Calculated properties

TlCuTiS3 (space group P21/m) | PET-OMAD-S (machine-learned potential) (remark: without LO-TO splitting) | highest Γ-point phonon frequency 342 cm-1
MgCu2SiS4 (space group I-42m) | r2SCAN meta-GGA (remark: without LO-TO splitting) | highest Γ-point phonon frequency 501 cm-1
trigonal Ag7Cu2Sn3 (space group P3m1) | PET-OMat-S (machine-learned potential) (remark: without LO-TO splitting) | highest Γ-point phonon frequency 183 cm-1
triclinic C18H10Cl2O2S2 (space group P-1), uniaxially strained by -2.4% along [100] | rVV10 (remark: without LO-TO splitting) | highest Γ-point phonon frequency 3132 cm-1
tetragonal Gd2Li2In (space group P4/mbm) | r2SCAN meta-GGA (remark: without LO-TO splitting) | highest Γ-point phonon frequency 382 cm-1
trigonal Sn3SeTe2 (space group P-3m1), uniaxially strained by -1% along [0001] | r2SCAN meta-GGA (remark: without LO-TO splitting) | highest Γ-point phonon frequency 142 cm-1
tetragonal Sc2GeTe (space group I-42d) | PET-OMat-S (machine-learned potential) (remark: without LO-TO splitting) | highest Γ-point phonon frequency 255 cm-1
tetragonal Ca2AgPd3Al4 (space group P-4m2) | PET-OMAD-S (machine-learned potential) (remark: without LO-TO splitting) | highest Γ-point phonon frequency 316 cm-1